First-principles data

Q: What does PBEsol give for C40 TaGe2 [P6_422]?
A: The average DOS within approximately ±0.2 eV of the Fermi level is 0.365 states/eV per atom.

Task: estimate the r2SCAN+SOC result for tetragonal Mo3CuAl4 [P4/mmm].
Answer: average DOS within approximately ±0.2 eV of the Fermi level 0.542 states/eV per atom

Q: What does PET-OMAD-S (machine-learned potential) give for Sc3Ni2Pt [P-3m1]?
A: The S-wave velocity of the polycrystalline material is 2.457 km s⁻¹ and the ΘD (elastic) is 325.5 K.

Task: estimate the HLE17 result for trigonal CoBi2O6 [P-31m] (+0.8% uniaxial strain parallel to [0001]).
Answer: theoretical band gap 0.00 eV

Task: estimate the MACE-MPA-0 (machine-learned potential) result for hexagonal Zn7Sb [P-6m2].
Answer: C11 62.44 GPa, C12 53.44 GPa, C13 48.92 GPa, C33 99.95 GPa and C44 0.27 GPa

Q: What does r2SCAN give for trigonal Rh2CoAl3 [P-3m1]?
A: The ρ_calc is 7.577 g cm⁻³, the average nearest-neighbour interatomic distance is 2.509 angstrom, the a-axis length is 4.144 angstrom, the unit cell dimension c is 5.093 angstrom and the mean bond length between the Rh site and its 8 nearest neighbours is 2.546 angstrom.

Task: estimate the HSE06 result for tetragonal SiS2 (ε_biax = +1.6% in the (001) plane).
Answer: theoretical band gap 4.33 eV

Task: estimate the r2SCAN result for tetragonal ZrGeO4 [I4_1md].
Answer: hole effective mass mh* harmonically averaged over directions 1.757 m_e

Q: What does WC give for cubic MnTiF6 [Fm-3m]?
A: The V/N is 15.6 Å³/atom.

Q: What does HSE06 give for tetragonal SrMo2Si2C [P4/mmm] (shear strain of +2.4% between the [100] and [001] directions)?
A: The theoretical band gap is 0.00 eV.

Task: estimate the HSE03+SOC result for rhombohedral Sc2ZrN2 [R-3m].
Answer: average DOS within approximately ±0.2 eV of the Fermi level 0.420 states/eV per atom

Q: What does PET-MAD-S 1.6 (machine-learned potential) give for tetragonal Zr8CuRuRh2 [I4/mmm]?
A: The V/N is 19.4 Å³/atom.

Task: estimate the SevenNet-0 (machine-learned potential) result for tetragonal V4RhAu3 [I4/mmm].
Answer: lowest zone-centre optic mode frequency (negative when imaginary) -113.5 cm^-1

Task: estimate the HSE06+D3 result for Li2TeIBr5 [Cm].
Answer: a-axis length 6.887 angstrom, unit-cell parameter b 11.83 angstrom, unit cell dimension c 6.617 angstrom, ρ_calc 4.119 g cm⁻³, average nearest-neighbour interatomic distance 2.673 angstrom and conventional unit cell angle β 92.73 °

Q: What does HSE06 give for GaAl6BN8 [P-4m2] (-1% biaxial strain in the (001) plane)?
A: The theoretical band gap is 4.49 eV.

Q: What does r2SCAN+D3(BJ) give for Zr2SiAsTe2 [P-4m2]?
A: The lowest zone-centre optic mode frequency (negative when imaginary) is 67.98 cm^-1.

Task: estimate the PET-MAD-S 1.6 (machine-learned potential) result for rhombohedral KTlSr2Br6 [R3].
Answer: enthalpy of formation -2.16 eV per atom

Task: estimate the r2SCAN result for Na2LaBiTe4 [P2/m].
Answer: a-axis length 7.910 angstrom, unit-cell parameter b 4.571 angstrom, unit cell dimension c 7.974 angstrom, ρ_calc 5.519 g cm⁻³, average nearest-neighbour interatomic distance 3.204 angstrom and conventional unit cell angle β 109.3 °

Task: estimate the WC result for monoclinic Sr2CAs2ClBr [Cm] (-0.5% uniaxial strain parallel to [010]).
Answer: strain energy 0.062 meV per atom and axial stress under uniaxial loading (tensile positive) -0.100 GPa

Task: estimate the r2SCAN result for rhombohedral Y2TeH4 [R-3m].
Answer: enthalpy of formation -0.97 eV per atom

Task: estimate the r2SCAN+rVV10 result for orthorhombic Ti2Co2Cu [Immm].
Answer: enthalpy of formation -0.12 eV per atom

Task: estimate the PBEsol result for triclinic ZnCdAlGa3O8 [P-1].
Answer: me* 0.23 m_e

Q: What does PBEsol give for trigonal Pd2RhIn3 [P-3m1]?
A: The average DOS within approximately ±0.2 eV of the Fermi level is 0.476 states/eV per atom, the Hill shear modulus is 30.35 GPa, the E_VRH is 85.33 GPa, the C11 is 220.8 GPa, the C12 is 121.7 GPa and the C13 is 106.8 GPa.

Task: estimate the PET-OMat-S (machine-learned potential) result for orthorhombic ReRh2 [Immm].
Answer: V/N 14.2 Å³/atom